LaAuZn2Ga in I-4m2 by HSE06 => lowest optical phonon frequency at Γ (imaginary shown as negative) 39.23 cm⁻¹
CaFNSr in R3m, #160 by PBEsol => lowest optical phonon frequency at Γ (imaginary shown as negative) 93.54 cm⁻¹
orthorhombic S2Si in Ibam, #72, -3% uniaxial strain along [100] by PET-MAD-S 1.6+D3(BJ) (machine-learned potential) => lowest optical phonon frequency at Γ (imaginary shown as negative) 85.56 cm⁻¹
AlLiScZn in F-43m, #216 by PET-OMAD-S (machine-learned potential) => lowest optical phonon frequency at Γ (imaginary shown as negative) 194.9 cm⁻¹
Ti2VW3 in P4/mmm, #123 by r2SCAN => lowest optical phonon frequency at Γ (imaginary shown as negative) 43.24 cm⁻¹
CuGeTi2 in P4/mmm, #123, +1% biaxial strain in the (001) plane by optB88-vdW => lowest optical phonon frequency at Γ (imaginary shown as negative) 99.30 cm⁻¹
BaMgSrTe3 in Cmcm, #63, on the lattice of BaCaMgTe3 by r2SCAN => lowest optical phonon frequency at Γ (imaginary shown as negative) 23.34 cm⁻¹, average high-frequency dielectric constant 5.782, mean long-wavelength refractive index 2.405
Rb4NbO4 in C2/m by r2SCAN => lowest optical phonon frequency at Γ (imaginary shown as negative) -192.3 cm⁻¹
O8Si3Ti in Cmmm, #65 by PBEsol => lowest optical phonon frequency at Γ (imaginary shown as negative) 136.3 cm⁻¹, average κ_L at 300 K 23.62 W/(m·K), average lattice thermal conductivity of the isotopically pure crystal at 300 K 23.84 W/(m·K)
orthorhombic GaLaO3, -0.75% biaxial strain in the (001) plane by r2SCAN => lowest optical phonon frequency at Γ (imaginary shown as negative) 54.53 cm⁻¹, average high-frequency dielectric constant 4.637, mean long-wavelength refractive index 2.153
Al5CoLa in P4/mmm, #123 by PBEsol => lowest optical phonon frequency at Γ (imaginary shown as negative) 141.0 cm⁻¹
AuHf2Mn in P4/mmm, #123 by r2SCAN => lowest optical phonon frequency at Γ (imaginary shown as negative) 86.33 cm⁻¹
Cl6PbRbSb in P312, #149 by r2SCAN => lowest optical phonon frequency at Γ (imaginary shown as negative) -42.99 cm⁻¹, average high-frequency dielectric constant 3.084, mean long-wavelength refractive index 1.756, n_e − n_o -0.185
pyrite N2Pt, +2.4% biaxial strain in the (001) plane, other dimensions held by r2SCAN => lowest optical phonon frequency at Γ (imaginary shown as negative) 167.1 cm⁻¹, average high-frequency dielectric constant 21.75, mean long-wavelength refractive index 4.664
O4SiTi in F-43m, #216 by MACE-MPA-0 (machine-learned potential) => lowest optical phonon frequency at Γ (imaginary shown as negative) -57.94 cm⁻¹
Al2W5 in R-3m, #166 by HSE06 => lowest optical phonon frequency at Γ (imaginary shown as negative) 96.12 cm⁻¹
9R-BaO3Ru in R-3m, #166, +0.8% uniaxial strain along [0001] by r2SCAN => lowest optical phonon frequency at Γ (imaginary shown as negative) 65.34 cm⁻¹
WPtCd in P4/nmm, -3% biaxial strain in the (001) plane by MACE-MPA-0 (machine-learned potential) => lowest optical phonon frequency at Γ (imaginary shown as negative) 30.64 cm⁻¹
ScCdNi4 in F-43m by MACE-MPA-0 (machine-learned potential) => lowest optical phonon frequency at Γ (imaginary shown as negative) 114.3 cm⁻¹
HfSiO4 in P4/nbm by PBEsol => lowest optical phonon frequency at Γ (imaginary shown as negative) 124.9 cm⁻¹, average high-frequency dielectric constant 4.491, mean long-wavelength refractive index 2.119, n_e − n_o -0.065; vs measured: HfSiO4 (phase not stated): electronic permittivity = 3.8
LaO2 in C2/m, #12 by PBEsol => lowest optical phonon frequency at Γ (imaginary shown as negative) 102.3 cm⁻¹
SSnTe in C2/m, #12, -1.6% biaxial strain in the (100) plane by r²SCAN+rVV10 => lowest optical phonon frequency at Γ (imaginary shown as negative) 60.86 cm⁻¹
AgC2Rb in P4/mmm, #123 by optB86b-vdW => lowest optical phonon frequency at Γ (imaginary shown as negative) 42.40 cm⁻¹
C2Hf3P in P-3m1, #164 by PBEsol => lowest optical phonon frequency at Γ (imaginary shown as negative) 104.1 cm⁻¹
L12 AlNi3, +1% uniaxial strain along [001] by vdW-DF2 => lowest optical phonon frequency at Γ (imaginary shown as negative) 168.1 cm⁻¹
Cd5SeTe4 in R3m, -3% biaxial strain in the (0001) plane, other dimensions held by HSE06 => lowest optical phonon frequency at Γ (imaginary shown as negative) 20.23 cm⁻¹
LaBS3 in C2/m by PBEsol => lowest optical phonon frequency at Γ (imaginary shown as negative) 73.23 cm⁻¹, average high-frequency dielectric constant 8.050, mean long-wavelength refractive index 2.837
Ge5Si2C in Cmm2 by r2SCAN => lowest optical phonon frequency at Γ (imaginary shown as negative) 96.40 cm⁻¹
C4NbSi2Ta in P3m1, #156, -4.5% biaxial strain in the (10-10) plane, other dimensions held by PET-OMat-S (machine-learned potential) => lowest optical phonon frequency at Γ (imaginary shown as negative) 30.53 cm⁻¹
Cd3MgSeTe3 in P3m1, #156, +0.75% uniaxial strain along [11-20] by PBEsol => lowest optical phonon frequency at Γ (imaginary shown as negative) 23.82 cm⁻¹
AlGa3P2Sb2 in P3m1, #156 by PET-MAD-S 1.6 (machine-learned potential) => lowest optical phonon frequency at Γ (imaginary shown as negative) 41.68 cm⁻¹
Cd2MgCaSe4 in P2/m by PET-MAD-S 1.6+D3(BJ) (machine-learned potential) => lowest optical phonon frequency at Γ (imaginary shown as negative) 53.75 cm⁻¹